DFT results

With LAK, we obtain for Ta5NbSb2 (P-4m2) ((001) in-plane biaxial strain of +2%) a calculated band gap E_g of 0.00 eV.
With PBE0@PBE, we obtain for Ge3Si3N8 (Pm) a calculated band gap E_g of 5.54 eV.